First-principles data

We ran r²SCAN+rVV10 on a free-standing (101) film of 8 cation layers cut from non-polar orthorhombic (Pbcn) HfO2 (indexed on a 4.9 × 5.7 × 5.2 Å cell, with 2 H2O taken up on each face per 41 Å² cell) (remark: not checked against measurements) and found that its deviation of the cation interplanar spacing d_1,2 from its bulk value (planes indexed from the surface, averaged over the two film surfaces) is -6.7 %, its deviation of the cation interplanar spacing d_2,3 from its bulk value (planes indexed from the surface, averaged over the two film surfaces) is 4.3 %, its deviation of the cation interplanar spacing d_3,4 from its bulk value (planes indexed from the surface, averaged over the two film surfaces) is -1.7 % and its deviation of the cation interplanar spacing d_4,5 from its bulk value (planes indexed from the surface, averaged over the two film surfaces) is 0.5 %.